First-principles data

Within r2SCAN+rVV10, the (101) surface of Y2Au2Bi (P4/mbm) (10.3 Å film) is found to have a work function of 3.36 eV. Within DFT-LDA, the (11-20) surface plane of LaIrAl2 (R3m) (thickness t = 8.7 Å) is found to have a work function of 3.93 eV. An As dopant on a S site (site 3 of 6) in Ge3Bi2S6 (Cm) (1 in every 18 substituted) was studied in HSE06 hybrid DFT (remark: doubtful: it includes the strain energy of another functional's geometry), where its substitution energy equals 0.19 eV. Within DD-RSH-CAM, SrNi2F6 (C2/m) is found to have a largest spin moment on one atom of 1.865 μB and a median energy of the optical transitions of 24.47 eV. A sheet of InGaS2 (P63mc) (1 layer) was studied in vdW-DF-cx (remark: doubtful), where its ionization energy equals 6.39 eV. A neutral Ti-on-Ga antisite in Ti2Ni2Ga (P4/mbm) (30-atom cell) was studied in DFT-LDA, where its density of states within about 0.4 eV of the Fermi level equals 0.811 states/eV per atom. The (111) surface plane of AuCu3-type UPb3 (thickness t = 10.9 Å) was studied in r2SCAN meta-GGA (remark: not the ground state), where its largest spin moment on one atom equals 2.733 μB. Within PBEsol+DMFT, a Be dopant on an Al site (site 1 of 3) in MoAl5 (P6322) (1 in every 40 substituted) is found to have a largest lasting moment of a d shell in the paramagnet of 0.078 μB and a largest instantaneous moment of a d shell of 1.730 μB. Within r2SCAN meta-GGA, a Hf dopant on a Zr site (next to 4 Co and 3 Ni) in Zr4CoNi3 (Pmm2) (1 in every 16 substituted) is found to have a density of states within about 0.4 eV of the Fermi level of 0.716 states/eV per atom. A two-dimensional (2D) nanosheet of HfVS2Se2 (Cm) (1-layer) was studied in HSEsol, where its density of states within about 0.2 eV of the Fermi level equals 0.142 states/eV per atom, its spin polarisation near the Fermi level equals 41.17 % and its largest spin moment on one atom equals 1.438 μB. Within PET-OMat-S (machine-learned potential), La3Ni4InGa (Cm) is found to have a volume of 20.7 Å³/atom. A Ga dopant on a Pt site (site 7 of 7) in Pt7NiSi8 (Pm) (1 in every 14 substituted) was studied in HSE06 hybrid DFT, where its density of states within about 0.4 eV of the Fermi level equals 0.232 states/eV per atom. Within rev-vdW-DF2, AlSc2InN4 (P2/m) is found to have a volume of 11.1 Å³/atom. Within DFT-LDA, RhPt4Al5 (P4/m) (remark: doubtful: it includes the strain energy of another functional's geometry) is found to have an energy of formation of -0.95 eV/atom. Within HSE06 hybrid DFT, the (010) surface plane of GaAlB2P4 (Cm) (thickness t = 7.0 Å) (remark: doubtful: it includes the strain energy of another functional's geometry) is found to have a surface energy of 0.97 J/m2. The (10-10) surface plane of Sc4Au3Ge (R-3m) (thickness t = 4.1 Å) was studied in HSE06 hybrid DFT, where its density of states within about 0.2 eV of the Fermi level equals 0.564 states/eV per atom. A neutral missing Zn atom in Hg3ZnS4 (P-43m) (32 atoms per supercell, pure elements as reference) was studied in DFT (PBEsol), where its defect formation energy equals 3.47 eV. FeCo4Pt (P6/mmm) was studied in r2SCAN meta-GGA, where its energy of formation equals -0.08 eV/atom. Within DFT (PBEsol), a Si dopant on a Ge site in Ni5Al2Ge (C2/m) (1 in every 4 substituted) is found to have a density of states within about 0.4 eV of the Fermi level of 0.579 states/eV per atom. The (100) surface plane of SrCoNiP2 (I-4m2) (thickness t = 5.7 Å) was studied in HSEsol (remark: doubtful: it includes the strain energy of another functional's geometry), where its surface energy equals 1.35 J/m2. Sc2NiGa (P4/mmm) was studied in PET-OMat-S (machine-learned potential) (remark: without LO-TO splitting), where its top optical phonon equals 248 cm-1. A neutral missing Sc atom (site 2 of 2) in Sc3PdAg3O8 (C2/m) (30-atom supercell) was studied in HSE06 hybrid DFT (remark: doubtful: the run may have ended in a false, metastable or unconverged electronic or spin state), where its calculated widest gap near the Fermi level equals 0.327 eV and its calculated gap between filled and empty levels equals 0.000 eV. Within r2SCAN meta-GGA, a neutral missing Ga atom (site 3 of 3) in Sr2ZnGa4Ge3 (P-4m2) (30 atoms per supercell, pure elements as reference) is found to have a defect formation energy of 0.81 eV. Within r2SCAN+SOC, an In dopant on a Sn site (9-fold site) in Y3NiSn5 (P31m) (1 in every 15 substituted) is found to have a density of states within about 0.4 eV of the Fermi level of 0.564 states/eV per atom.